Formula  Symmetry  System  Theory  Remark  Calculated Eg^dir [eV]  measured
InGa2P3 (indium gallium phosphide)  R3  at 1.5 GPa  PBEsol  -  0.971  -
MgTiO3  P4mm  -  PBE  -  3.256  MgTiO3 (geikielite, R-3): band gap 3.7 eV
GaInPAs  R3m  -  PBEsol  doubtful: the gap is so narrow that the bands may be crossed or inverted  0.089  -
SnGe2Si3N8  Pm  biaxial ε∥ = +1.2%, (010) plane  r2SCAN  -  2.830  -
matlockite-type SrFBr  P4/nmm  -1% axial strain in the [110] direction  PBE  -  5.005  -
TiBr4  C2/c  +2.4% biaxial strain in the (001) plane, other dimensions held  LDA  -  1.790  -
Al3SbAs2  P3m1  under +4.5% shear between [11-20] and [1-100]  HSE06@PBE  -  1.014  -
SnSi4C5  R3m  biaxial ε∥ = +1.5%, (0001) plane  PBE  -  2.631  -